Calculated properties

[HSE06 hybrid DFT] monoclinic zirconium dioxide in P21/c, #14, zirconium-site zinc, charge -2: on-site spring constant k_min of zinc in the most compliant direction = 4.7 eV/Å², Zn self-force constant in the principal direction of intermediate stiffness = 6.9 eV/Å², Zn self-force constant along the stiffest principal axis = 9.0 eV/Å²
[HISS] β-silicon nitride, silicon-site iridium, net spin 1 μB at charge -2 and 0 μB at charge -3, in a metastable form at charge -2 (remark: the spin is unsure; one vibration describes it poorly; such values missed their lab check): Huang–Rhys factor S for relaxation in charge state -2 from the geometry of charge state -3 = 51, energy of the effective phonon mode at charge -2, 1D configuration coordinate for the -2/-3 transition = 28 meV, Huang–Rhys factor S for relaxation in charge state -3 from the geometry of charge state -2 = 18, energy of the effective phonon mode at charge -3, 1D configuration coordinate for the -2/-3 transition = 49 meV, emission FWHM at 0 K for electron capture in charge state -2 = 0.41 eV, full width at half maximum of the emission band at 0 K for hole capture at charge -3 = 0.50 eV
[ωB97M-V//ωB97X-D3(BJ)] gas-phase ion-pair formation e⁻ + 1,3-C4H6 → CH2CHCCH2⁺ + H⁻ + e⁻, parent molecule: 1,3-butadiene (remark: not checked against measurements): thermochemical reaction threshold ΔE(0 K) = 10.84 eV
[B3LYP-D4/C-PCM with no outer waters] aqueous [Mn(C5H7O2)(H2O)4]⁺, octahedral, sextet, ligand bound by 2 carbonyl O; ligand, in any protonation state: acetylacetonate: r(O–H) for the most positive H = 0.971 Å, ZPE correction = 540.8 kJ/mol, CN(Mn) = 6
[HSE06 hybrid DFT] interstitial O atom near the interface of Al2O3 with GaN(0001), 3.1 Å into the amorphous Al2O3 from interface 1, the Ga face, (0001), of GaN against Al2O3, bonded to 2 Al + 1 O at charge 0, bonded to 3 Al at charge -2 (remark: one site in one model; a metastable level; this method missed its lab check; includes rebonding): defect transition level above the valence band of GaN for charge -1 → -2, without lattice relaxation after the transition = 3.00 eV, reorganization energy in the final charge state, q = -1 → -2 = 2.21 eV, ΔQ between the relaxed geometries of charge states -1 and -2 = 8.3 amu^½ Å
[r2SCAN+rVV10] hydroxylated (101) face of α-cristobalite SiO2 with 4.9 OH nm⁻² present as single silanols, band of the bend of OH bonded to Si (2 modes per cell) at the reacting site after the step O-MoCl4* + H2O → O-MoCl3(OH)* + HCl (earlier: MoCl5 binds at O-H and loses Cl as HCl), 1.6 nm² cell (remark: the product may have lower forms): portion of the band attributable to the stated motion = 56 %
[HSE06 on r2SCAN geometries] amorphous 3:1:2 indium-gallium-zinc oxide, O atom (bonded to 3 In and 1 Zn; 3.80 Å from the defect) at an O vacancy holding one H (charge +1; as H on metal; the missing O was bonded to 2 In, 1 Ga and 1 Zn; nearest metals Zn at 2.0 Å, In at 2.1 Å, Ga at 2.3 Å, In at 2.5 Å and Zn at 3.2 Å) (remark: such values missed their lab check; a learned potential made the glass): ¹⁷O quadrupole coupling constant (C_Q) = 2.08 MHz
[r2SCAN+rVV10] otherwise hydrogen-terminated Si(001) 2x1 surface, reaction SiH2CH3* + H* → SiH2* + CH4(g) (elimination from an adsorbed fragment; the group's CH3 leaves with the other site's H) at the two atoms of one dimer (Si-SiH2CH3 and Si-H), 2.36 nm² cell (remark: not checked against measurements): reaction energy to separated products at the most favorable site found = 1.11 eV
[r2SCAN+rVV10] (110) surface of non-polar orthorhombic (Pbcn) HfO2, with water at a chemical potential of -1.0 eV from a free molecule's energy at 0 K, lowest termination found (remark: not checked against measurements): water coverage = 5.1 H2O per nm²
[rev-vdW-DF2] NH adsorbed on Ru(0001), with a quarter layer of O in hcp hollows (2×2), coverage 0.99 per nm², intact (remark: not checked against measurements): E_ads (negative for stable adsorption) = -4.90 eV
[DD-PBE0 + transition-state theory with r2SCAN prefactors] interstitial H in a-InGaZnO4 at a reduced density of 5.24 g/cm³, mean over samples (remark: a learned potential made the glass; the activation energy is too high, to judge by measurements): log D (base 10, D in cm²/s) for the +1 charge state at 100 °C = -18.7, log D (base 10, D in cm²/s) for the +1 charge state at 200 °C = -15.1, log D (base 10, D in cm²/s) for the +1 charge state at 300 °C = -12.8, log D (base 10, D in cm²/s) for the +1 charge state at 400 °C = -11.2
[DFT (PBEsol)] monoclinic P21/c ZrO2 with 3.12% cation-site Sr doping and 1.56% of O sites vacant for charge compensation, clamped to the polar phase's (001) plane at -3% biaxial strain, in its own lowest orientation, one quasi-random Zr31SrO63 cell (remark: not checked against measurements): total energy relative to the ferroelectric orthorhombic (Pca2_1) film = -26.9 meV per formula unit
[r2SCAN meta-GGA] anatase titanium dioxide in I41/amd, #141, arsenic interstitial defect (remark: this charge state isn't settled): QTAIM charge of the As atom with the defect in the +1 charge state = 0.94 e
[DFT (PBEsol)] perovskite phase of SrTiO3, (110) film clamped to the lattice of CaRuO3, space group Imm2, pseudocubic axes a ≤ b (remark: not checked against measurements; functionals disagree on whether it's polar; the cell is polar, so this may be a frozen ferroelectric's response; omits the quantum motion that keeps real SrTiO3 non-polar): ionic polarization calculated from formal charges = 7.0 μC cm⁻²
[ωB97M-V/SMD//B3LYP-D4 with 12 explicit outer waters] aqueous [Hf(C3H2O4)(OH)2(H2O)4], dodecahedral, singlet, ligand bound by 2 carboxyl O; ligand, in any protonation state: malonate: total IAO charge on the outer water molecules = 0.01 e
[scalar-relativistic PBE0] an isolated pair of neutral Al and Au atoms, lowest electronic state found, relative to the separate atoms (remark: not checked against measurements): pair potential V(r) at r = 0.6 Å = 833.0 eV, pair potential V(r) at r = 0.7 Å = 494.1 eV, pair potential V(r) at r = 0.8 Å = 306.2 eV, pair potential V(r) at r = 0.9 Å = 194.0 eV, pair potential V(r) at r = 1 Å = 123.0 eV, pair potential V(r) at r = 1.1 Å = 77.58 eV
[RPBE//r2SCAN+rVV10] bare W(110) surface, FC6H4NH2 adsorbed, 1.13 nm² cell (remark: not checked against measurements): molecular E_ads, negative for exothermic adsorption = -1.17 eV
[HSE06 ΔSCF on r2SCAN geometries] amorphous In-Ga-Zn oxide (In:Ga:Zn = 4:2:3), O atom (neighbours In at 2.10 Å (which has 5 O), Zn at 2.13 Å (4 O), In at 2.13 Å (6 O), In at 2.17 Å (5 O)), defect-free, quenched sample 3 (remark: not checked against measurements; a learned potential made the glass): O 1s core-level binding energy shift relative to the O average in the defect-free film = -0.08 eV
[r2SCAN meta-GGA] amorphous In-Ga mixed oxide with a molar In-to-Ga ratio of 2:1, O atom (bonded to 3 In; 3.00 Å from the defect) at an O vacancy (charge +2; the missing O was bonded to 2 In and 1 Ga; nearest metals Ga at 1.8 Å, In at 2.5 Å, In at 2.6 Å, In at 2.9 Å and In at 3.4 Å) (remark: not checked against measurements; a learned potential made the glass; includes a lasting rearrangement of the glass; without the cell's charged background, about 0.2 eV higher per unit of positive charge; with the core hole its sign may differ): initial-state O 1s binding energy relative to the average for oxygen in the defect-free film = -0.51 eV, O 1s BE shift (initial state only, same atom, defective minus pristine) = 0.09 eV
[r2SCAN-D4//PBE0-D3(BJ)] gas-phase reaction Si(OMe)4 + H2O → Si(OH)(OMe)3 + MeOH (remark: not checked against measurements): ΔH_298K for the reaction = 2.3 kJ/mol
[B2GP-PLYP-D3(BJ)//ωB97X-D3(BJ)] the gas-phase dissociative electron attachment e⁻ + GaMe3(SMe2) → GaMe2(SMe2) + CH3⁻ (remark: not checked against measurements): thermochemical reaction threshold ΔE(0 K) = 3.29 eV
[r2SCAN-D4//ωB97X-D3(BJ)] gas-phase dissociative electron attachment e⁻ + In(tBu)3 → In(tBu)2 + tBu⁻ (remark: not checked against measurements): thermochemical reaction threshold ΔE(0 K) = 1.91 eV
[HSE06 hybrid DFT] LaAlSi2 in P-3m1, r2SCAN structure: Fermi velocity averaged over the Fermi surface = 7.64 ×10⁵ m/s
[r2SCAN meta-GGA] vacancy-compensated Mg-doped Pca2₁ ZrO2, Mg on 3.12% of cation sites and vacancies on 1.56% of O sites, (001) film at +2% biaxial strain, one quasi-random Zr31MgO63 cell, uniform polarization reversal with the polar and spacer layers swapping roles (remark: the same calculation in r2SCAN+rVV10 missed its lab check; real films switch at far lower fields): intrinsic switching field from the maximum slope of the energy path, forward = 30.6 MV/cm, backward intrinsic coercive field (maximum-slope estimate from the switching path) = 23.9 MV/cm
[ωB97M-V/SMD//B3LYP-D4] intermediate in the aqueous cleavage of the Si-O bond of Si(OH)2F-OSi(OH)3 (a cluster model of SiO2) by F⁻ with NH4⁺, 3 further explicit waters, etchant at 1 mol/L, its parts already together, associative path; at this point: adduct: WBI of the Si–O bond to the leaving group = 0.67, IAO charge on the central Si atom = 1.94 e, q_IAO(leaving O) = -1.03 e
[optB88-vdW//PBE0-D3(BJ)] gas-phase reaction CH2CCHC(CH2)OH → CH2CCHCCH + H2O (remark: not checked against measurements): ΔH_298K of reaction = 138.6 kJ/mol
[RPBE//rev-vdW-DF2] reaction Mo(CH2CHCH2)4(g) + (CH3)2NNH2(g) → Mo(s) + 11/3 CH3CHCH2(g) + CH3NCH2(g) + HCN(g) (remark: this method missed its lab check, putting depositions too far uphill): electronic energy of reaction = -1.76 eV, reaction Gibbs energy at 200 °C with all gaseous species at partial pressures of 1 bar = -5.53 eV, reaction Gibbs energy at 300 °C with all gaseous species at partial pressures of 1 bar = -6.25 eV, reaction Gibbs energy at 400 °C with all gaseous species at partial pressures of 1 bar = -6.96 eV
[transition-state theory on RPBE with r2SCAN+rVV10's prefactor] single Ru adatom on the Cu_0.75Ga_0.25 top layer of Cu(111) (remark: not checked against measurements; the added element's arrangement is assumed): single-path hopping rate in the most favourable direction at 25 °C = 3.2e+10 s⁻¹, single-path hopping rate in the most favourable direction at 100 °C = 7.4e+10 s⁻¹
[transition-state theory on optB88-vdW//r2SCAN+rVV10] bare Co(0001) surface, acetic acid adsorbed, 0.84 nm² cell (remark: not checked against measurements): Arrhenius activation energy Ea,des for desorption of the intact molecule, T = 250 °C = 0.69 eV, 150 °C rate constant for desorption as the intact molecule, as log10(k/s⁻¹) = 8.2, 250 °C rate constant for desorption as the intact molecule, as log10(k/s⁻¹) = 9.8, 350 °C rate constant for desorption as the intact molecule, as log10(k/s⁻¹) = 10.9, 450 °C rate constant for desorption as the intact molecule, as log10(k/s⁻¹) = 11.6
[ωB97M-V//ωB97X-D3(BJ)] the gas-phase dissociative ionization e⁻ + SOBr2 → SBr2 + O⁺ + 2 e⁻ (remark: not checked against measurements): thermochemical reaction threshold ΔE(0 K) = 17.91 eV
[HSE06-D3(BJ)//r2SCAN+rVV10] OH-terminated amorphous Al2O3 (7.2 OH nm⁻²), reaction O-H* + MoO2Cl2 → O-MoO2Cl* + HCl at a full inhibitor layer of ethanethiol (bound by EtSH + OH* → C2H5S* + H2O; 4.5 per nm²), 1.11 nm² cell (remark: not checked against measurements; one patch of a glass that a learned potential made; the separated products may be too high; the slab has a lower form): net reaction energy with reactants and products at infinite separation = -0.16 eV
[binary-encounter-Bethe (BEB) theory on Hartree-Fock orbitals with an ωB97M-V threshold] gaseous ScF3, name: scandium trifluoride (remark: not checked against measurements; Hartree-Fock's electronic state may differ from DFT's): total electron impact ionisation cross-section at 15 eV = 0.0253 Å², total electron impact ionisation cross-section at 20 eV = 0.694 Å², total electron impact ionisation cross-section at 30 eV = 2.43 Å², total electron impact ionisation cross-section at 50 eV = 4.29 Å², total electron impact ionisation cross-section at 70 eV = 5.21 Å², total electron impact ionisation cross-section at 100 eV = 5.70 Å²